We ran DFT (PBEsol) on CrPdAs [Pnma] and found that its B0 is 152 GPa.
We ran DFT (PBEsol) on Pt7Cu4 [P-1] and found that its B0 is 242 GPa.
When Pd2Ni [I4/mmm, No. 139] is calculated with DFT (PBEsol), the B0 is 206 GPa.
We ran MACE-MPA-0+D3(BJ) (machine-learned potential) on SrLaAsS [R3m] and found that its B0 is 57 GPa.
We ran SevenNet-l3i5 (machine-learned potential) on Pt2SnBi [P-6m2, No. 187] and found that its B0 is 115 GPa.
When CoNi4Cu5 [C2/m, No. 12] is calculated with EAM (force field), the B0 is 142 GPa.
We ran DFT (PBEsol) on SrZrPt2 [P4/mmm, No. 123] and found that its B0 is 98 GPa.
When CsHg2TlSe4 [I222] is calculated with DFT (PBEsol), the B0 is 15 GPa.
We ran r2SCAN meta-GGA on Cs2CuAs [Cmcm, No. 63] and found that its B0 is 18 GPa.
When Ti3Ge [Cmcm] is calculated with DFT (PBEsol), the B0 is 134 GPa.
When Ta7Ni6 [R-3m] is calculated with DFT (PBEsol), the B0 is 235 GPa.
We ran HSE06 hybrid DFT on CsRbSr2Sb2 [P4mm] and found that its B0 is 16 GPa.
We ran PET-MAD-S 1.6 (machine-learned potential) on La2PtCuGe4 [Amm2, No. 38] and found that its B0 is 80 GPa.
We ran PET-OMAD-S (machine-learned potential) on LiYS2 [I4_1/amd, No. 141] and found that its B0 is 58 GPa.
When Ba4NiPt7P12 [P-1, No. 2] is calculated with PET-OMat-S (machine-learned potential), the B0 is 84 GPa.
When WMn2Ga [P4/mmm, No. 123] is calculated with DFT (PBEsol), the B0 is 244 GPa.
When VZn3Ga3 [R-3m, No. 166] is calculated with r2SCAN meta-GGA, the B0 is 105 GPa.
We ran DFT (PBEsol) on Mg2Pd3Sb [P-3m1, No. 164] and found that its B0 is 116 GPa.
We ran PET-OMAD-S (machine-learned potential) on KBiSeTe [R3m, No. 160] and found that its B0 is 30 GPa.
We ran r2SCAN meta-GGA on FeCo6Ni5 [Immm, No. 71] and found that its B0 is 212 GPa.
When Mg3Ag4Al [I4/mmm, No. 139] is calculated with DFT (PBEsol), the B0 is 82 GPa.
When Ga2B5N6P [R3m, No. 160] is calculated with PET-OMAD-S (machine-learned potential), the B0 is 248 GPa.
When Sr2HfZrO6 [P4/m] is calculated with r2SCAN meta-GGA, the B0 is 164 GPa.
When Ti5Pt [P2/m, No. 10] is calculated with EAM (force field), the B0 is 132 GPa.
When GaAl2In3P3Sb3 [Pmm2, No. 25] is calculated with DFT (PBEsol), the B0 is 58 GPa.
When ordered Li2SiSe1.5S1.5 [P1, No. 1] is calculated with r2SCAN meta-GGA, the B0 is 36 GPa.
When PdAu5Cu4 [Cmmm, No. 65] is calculated with r2SCAN meta-GGA, the B0 is 159 GPa.
When AgCuGa2Se4 [I-4] is calculated with HSE06 hybrid DFT, the B0 is 60 GPa.
We ran MACE-MPA-0 (machine-learned potential) on Fe2Rh8Zn2SnPb3 [I4/mmm, No. 139] and found that its B0 is 156 GPa.
When Y3PtAu2In3 [P-62m] is calculated with DFT (PBEsol), the B0 is 100 GPa.
When Sc4InAl2N7 [R-3m] is calculated with MACE-MPA-0 (machine-learned potential), the B0 is 200 GPa.
When La4SbSe2S [Imma, No. 74] is calculated with PET-OMat-S (machine-learned potential), the B0 is 64 GPa.